Crystal	Case	Method	Result
NH3* on dmbd-precovered Ru(10-15) (1.2 dmbd/nm²)	1.69 nm² cell, dmbd: 2,3-dimethylbutadiene	rev-vdW-DF2	minimum adsorbate–surface N–Ru distance 2.19 Å; largest N-H bond length inside the adsorbate 1.03 Å
Me-amd adsorbed on Al/Ru-terminated RuAl(110)	Me-amd: N,N'-dimethylacetamidinate	rev-vdW-DF2	minimum adsorbate–surface N–Ru distance 2.08 Å; largest C-N bond length inside the adsorbate 1.47 Å; length of the C–C bond in the adsorbed state 1.51 Å